Simulation summary

The (111) surface of Ag3Pd (Pm-3m) (7.1 Å film) was studied in RPBE, where its workfunction equals 4.28 eV. Within DFT (r2SCAN), the O_N defect (next to 2 Ti and 4 Zr) in ordered Zr0.5Ti0.5N (P2/m) (site fraction 1/16) is found to have a D(E) averaged from about 0.4 eV below to about 0.4 eV above E_F of 0.361 states/eV per atom. Within DFT (PBE), the v_Al^{0} defect (next to 9 Al and 2 Ru) in Al12CoRu (Amm2) (supercell size: 28 atoms) is found to have a mean radial displacement of the defect's first coordination shell (positive outward) of -0.056 Å and a largest atomic shift in the host crystal of 0.206 Å. A sheet of BiSbSeTe2 (C2/m) (2 layers) was studied in DFT (LDA), where its ionisation energy equals 5.15 eV. Within DFT (PBEsol), the Cs_Sr defect in ordered Ba0.25Sr0.75F2 (Pm-3m) (site fraction 1/6) is found to have a unit-cell edge length a of 5.959 Å, an average distance from the dopant site to its 8 nearest neighbors of 2.808 Å and a change in average atomic volume of 5.076 %. Sn2Hg2PbS5 (I4/mmm) was studied in DFT (PBE), where its D(E) averaged from about 0.4 eV below to about 0.4 eV above E_F equals 0.170 states/eV per atom. P substituting for O in α-LiAlO2 (R-3m) (under -0.75% of biaxial strain in the (0001) plane ({111} on the underlying cubic axes), 1 in 14) was studied in WC (remark: doubtful: it includes the strain energy of another functional's geometry), where its substitutional energy equals 9.81 eV. A (110) film of V (approx. thickness 11 Å, W instead of the outermost V) was studied in DFT (PBE), where its D(E) averaged from about 0.2 eV below to about 0.2 eV above E_F equals 1.093 states/eV per atom.